atomic N adsorbed on chlorinated rutile TiO2(110), with 2.6 terminal Cl and 2.6 bridging Cl per nm², coverage of 0.87 × 10¹⁴ cm⁻² by r2SCAN+rVV10 (remark: not checked against measurements; depends on the slab's thickness; at best metastable, as a reacted form is lower in r2SCAN+rVV10; a bond of the surface opens) => adsorption energy, negative when adsorption is favourable -1.39 eV, energy of adsorption from half an isolated N2 molecule 3.41 eV
polar orthorhombic (Pca21) Hf0.5Zr0.5O2 with Ti on 6.25% of the cation sites, (111) film, +3% biaxial strain, one Hf15Zr15Ti2O64 SQS, lowest-barrier unconstrained switching path found, 32 f.u. by r2SCAN+rVV10 => volume per cation at the transition state 34.07 Å3, calculated band gap Eg (at the transition state) 3.63 eV
the reaction RuO2* → RuO* + O* on Ru(10-15) by rev-vdW-DF2 (remark: this method missed its lab check) => ETS − EIS, with the adsorbed reactant as initial state 0.34 eV, transition-state level on the energy profile, with the gas-phase reactant as zero -6.22 eV
Al(C2H5)2* → Al(C2H5)* + C2H5* on Al/Co-terminated CoAl(110) by harmonic transition-state theory on rev-vdW-DF2 (remark: this method missed its lab check on barriers) => lg(k_fwd/s⁻¹) at 200 °C 12.4, lg(k_fwd/s⁻¹) at 300 °C 12.4, lg(k_fwd/s⁻¹) at 400 °C 12.4, log10 of the reverse reaction rate per site in s⁻¹ at unit coverages and 300 °C 8.1
LaAl2Ge2 [P-3m1], r2SCAN structure by LAK => ballistic conductance per unit area across the (0001) plane 0.170 ×10¹⁵ S/m², ballistic conductance per unit area across the (10-10) plane 0.484 ×10¹⁵ S/m², ballistic conductance per unit area across the (11-20) plane 0.486 ×10¹⁵ S/m², ballistic conductance per unit area across the (10-11) plane 0.434 ×10¹⁵ S/m²
RuCp2 adsorbed on fluorinated β-Ga2O3(010), with 2.9 terminal F and 8.7 bridging F per nm², molecular adsorption, coverage 0.73 nm⁻² by rev-vdW-DF2//r2SCAN+rVV10 (remark: not checked against measurements; the surface is metastable, as it has a lower form; a bond of the surface opens) => adsorption energy, negative when adsorption is favourable -1.32 eV
GeSi3 [P-4m2], Er on Ge's site, an ordered alloy by r2SCAN => nearest-neighbour distance dNN of Er (neighbour: Si), charge -1 2.74 angstrom, off-center displacement of Er (charge state -1) 0.94 angstrom
an O vacancy holding two H in amorphous InGaZnO4 (cooled at 3 K/ps), Fermi level at the conduction band minimum, against ½O2 and ½H2 by DD-PBE0 (remark: a learned potential made the glass; not checked against measurements) => σ of the defect formation energy E^f over all sampled sites for q = +2 0.46 eV, σ of the defect formation energy E^f over all sampled sites for q = 0 0.48 eV
gas-phase reaction ZnMe(OEt) → Zn(OEt) + Me by a collision-limit estimate on r2SCAN-D4//PBE0-D3(BJ) (remark: not checked against measurements) => common logarithm of an upper bound on the high-pressure-limit rate constant in s⁻¹ at 200 °C -14.9, common logarithm of an upper bound on the high-pressure-limit rate constant in s⁻¹ at 300 °C -9.2, common logarithm of an upper bound on the high-pressure-limit rate constant in s⁻¹ at 400 °C -5.2
O at an interstitial site in amorphous In-Ga-Zn oxide (In:Ga:Zn = 1:2:1 at. ratio), charge -1, with O bonded to Ga at 1.88 Å, In at 2.13 Å, Ga at 2.22 Å, In at 2.25 Å by r2SCAN (remark: a learned potential made the glass) => atoms-in-molecules (AIM) charge on that oxygen atom -1.20 e
pristine (-111) facet of m-HfO2, C atom (bonded to 3 H and In; C-In 2.18 Å) of intact adsorbed InMe3, coverage 0.76 × 10¹⁴ cm⁻² by r2SCAN on r2SCAN+rVV10 geometries => ground-state Bader charge of C -0.41 e, atoms-in-molecules (AIM) charge on C with the core vacancy present and its charge counted -1.20 e, adsorbate Bader electron gain in the core-hole state (overstates charge transfer) 0.13
RuO4 on a clean germanium (100) surface, p(2×2) reconstruction with asymmetric (buckled) dimers, molecular adsorption, coverage 0.78 nm⁻² by r2SCAN+rVV10 => surface deformation energy 1.33 eV, ΔE_def of the adsorbate 2.86 eV, interaction term of the adsorption energy, with adsorbate and surface in their deformed geometries -7.78 eV, adsorption energy contribution from nonlocal vdW correlation -0.29 eV, ΔZPE of adsorption -0.01 eV, highest harmonic vibrational frequency of the adsorbate 981 cm^-1